Computed values

r²SCAN predicts that Ni4Mg3P4 (Immm) has a bulk modulus B0 of 139 GPa.

r²SCAN gives GaPtRuSc (F-43m) an unscreened Drude plasma energy of 2.54 eV, a first (lowest) plasmon energy of 14.18 eV, a total solar absorptance of an opaque surface of 47 %, a daylight transmittance of a 10 nm film of 29 % and a mean interband ε″ (800–2500 nm) of 38.

r²SCAN gives Cu4Sr3 (Cmcm) (remark: metallic, and in good metals electrons carry most of the heat) a ratio of bulk modulus to shear modulus of 2.19, a longitudinal sound velocity vL of 3.53 km s⁻¹, a speed of sound (transverse waves) of 1.88 km s⁻¹, a Debye sound velocity vD of 2.10 km s⁻¹, a T_Debye of 216 K and a κL,min of 0.48 W/m-K.

r²SCAN gives Co3FeYB (P6/mmm) an average volume of yttrium atoms by Bader partitioning of 14.1 Å³, an average volume of iron atoms by Bader partitioning of 13.2 Å³, an average volume of cobalt atoms by Bader partitioning of 13.2 Å³ and an average volume of boron atoms by Bader partitioning of 8.7 Å³.

r²SCAN gives Sn2ZnTb (P4/nmm) an electronic DOS at the Fermi energy of 0.38 per eV per atom.

r²SCAN gives Al2Pd6Ti (C2/m) a Ti–Pd nearest-neighbor distance of 2.50 Å and a Pd–Al nearest-neighbor distance of 2.56 Å.

r²SCAN predicts that TiIrP (Pnma) has a real part ε1 of the complex permittivity for 633 nm light of 9.6 and a dielectric loss factor ε″ at 633 nm wavelength of 25.

r2SCAN+U gives Nb2CrSr3O9 (P-3m1) a ΔEf of -3.14 eV/atom.

r²SCAN gives In4MnSr (Cmcm) an atomic volume of 25.6 Å³/atom.

r2SCAN+rVV10 predicts that OsTlLiCl6 (P-31c) has a mh* (ab plane) of 15 m_0.

r²SCAN predicts that copper indium sulfide (Pna21) has a hole mass along the b-axis of 1.3 m_0, a hole effective mass along a of 1.4 m_0 and a c-axis hole effective mass of 1.6 m_0. Experimentally, CuInS2 (roquesite, I-42d) has a hole mass of 1.3 m_e (Hall effect).

r2SCAN+rVV10 predicts that CuBaSb3 (Cmcm) has a Ba 5p electron count per atom (filled states) of 6.0, a centroid of the occupied Ba 5p PDOS (EF = 0) of -14.10 eV, a Cu 3d electron count per atom (filled states) of 9.8, a centroid of the occupied Cu 3d PDOS (EF = 0) of -3.33 eV, a Sb 5s electron count per atom (filled states) of 1.8 and a centroid of the occupied Sb 5s PDOS (EF = 0) of -9.33 eV.

r2SCAN+rVV10 predicts that Cs2NaTlI4 (P2/m) has a Cs 5p electron count per atom (filled states) of 6.0, a VBM-referenced center of mass of the occupied Cs 5p partial DOS of -7.65 eV, a Tl 6s electron count per atom (filled states) of 2.0, a VBM-referenced center of mass of the occupied Tl 6s partial DOS of -3.66 eV, a Tl 6p electron count per atom (filled states) of 1.0 and an I 5p electron count per atom (filled states) of 5.6.

r2SCAN+rVV10 gives InY8Se4 (I4/m) an unscreened Drude plasma energy of 1.92 eV, a smallest principal value of unscreened ħω_p of 1.83 eV, a first (lowest) plasmon energy of 14.32 eV, a total solar absorptance of an opaque surface of 52 %, a daylight transmittance of a 10 nm film of 41 % and a hyperbolic bandwidth of 0.00 eV.

r²SCAN predicts that YNi6P4 (P-6m2) has an atomic volume of 12.2 Å³/atom.

GW (G0W0 from r2SCAN) predicts that Cd2HgMgS4 (I-42m) has a calculated minimum direct band gap of 2.49 eV, a renormalisation factor Z at the valence-band maximum of 0.77, a quasiparticle weight at the conduction band minimum of 0.80, a calculated energy gap including spin-orbit interaction of 2.48 eV and a calculated smallest direct gap including spin–orbit coupling (SOC) of 2.48 eV.